Task: estimate the HSE06 on r²SCAN geometries result for a Zn atom (bonded to 4 O; to 5 O without the defect; 2.54 Å from the defect) at interstitial H (charge -1; as a hydroxyl; nearest metals Ga at 2.3 Å, Zn at 2.5 Å, Zn at 2.6 Å, In at 3.0 Å and Zn at 3.1 Å) in amorphous InGaZnO4 (cooled at 3 K/ps) (remark: such values missed their lab check; a learned potential made the glass; it may ionize in a larger cell; metals trap two of the electrons, and in HSE06 such forms are almost never as stable as charge +1).
Answer: quadrupole coupling C_Q of ⁶⁷Zn -37.1 MHz